| Formula | Case | Functional | Remark | Result |
|---|---|---|---|---|
| gaseous RuH(GeH3)(chd)(CO)2 | chd: 1,3-cyclohexadiene | ωB97X-D3(BJ) | a species has a lower, rearranged form | dipole moment 2.83 D |
| gaseous Y(C2H5)Cl2 | - | ωB97X-D3(BJ) | - | dipole moment 3.00 D |
| gaseous Mo(OH)BrCl4 | - | ωB97X-D3(BJ) | - | dipole moment 1.65 D |
| gaseous La(iPr-fmd)3 | name: tris(N,N'-diisopropylformamidinato)lanthanum | ωB97M-V without VV10//ωB97X-D3(BJ) | - | dipole moment 0.01 D |
| gaseous RuO(CH3)3F | - | ωB97X-D3(BJ) | - | dipole moment 2.83 D |
| gaseous TaCp2(OH)3 | - | ωB97X-D3(BJ) | - | dipole moment 2.22 D |
| gaseous W(SiMe3)F5 | - | PBE0-D3(BJ) | - | dipole moment 3.47 D |
| gaseous RhH(GeH3)Cl3 | - | ωB97X-D3(BJ) | a species has a lower, rearranged form | dipole moment 3.32 D |
| gaseous MoH(OSiF(OSiH3)2)(MeCp)(CO)(NO) | - | ωB97X-D3(BJ) | - | dipole moment 5.69 D |
| gaseous Mn2(C9H20N3)2(hmds)2 (C9H20N3 has SMILES CCN(CC)C(=[N-])N(CC)CC) | from the P1̄ polymorph, 2 formula units per primitive cell | rev-vdW-DF2 | the crystal's bond lengths may be wrong, to judge by measurements | dipole moment 0.75 D; mean bond length ⟨d(Mn–N)⟩ 1.977 Å; ⟨d(Mn–Mn)⟩ for bridged pairs 2.648 Å |
| gaseous IrH(acac)(PH2)(CO) | acac: acetylacetonate | ωB97X-D3(BJ) | - | dipole moment 4.27 D |
| gaseous YCp2Cl | - | ωB97X-D3(BJ) | - | dipole moment 3.57 D |